First-principles data

* Hf3Sb in Pm-3m: DFT (PBEsol) (remark: without LO-TO splitting) highest zone-center phonon frequency 160 cm⁻¹
* SrPdAs in P63/mmc, on the lattice of SrPdP: PET-OMAD-S (machine-learned potential) (remark: without LO-TO splitting) highest zone-center phonon frequency 293 cm⁻¹
* KAgH3 in I4/mmm: HSE06 hybrid DFT formation energy 0.02 eV per atom
* GaAl4BP6 in Cm: r2SCAN meta-GGA formation energy -0.54 eV per atom
* K2TlCl3 in Immm: DFT-LDA bulk modulus 27 GPa
* AlNiCu2 in Pmm2: DFT (PBEsol) lowest optical phonon at the zone centre (negative if imaginary) 151.9 cm⁻¹, electron-phonon coupling constant λ 0.188, electrons' mean free path at 300 K 16.73 nm
* Sn3InN in Pm-3m: r2SCAN+rVV10 density of states within about 0.2 eV of the Fermi level 0.452 states/eV per atom
* Rb3InI4 in Cmmm: PET-OMat-S (machine-learned potential) bulk modulus 11 GPa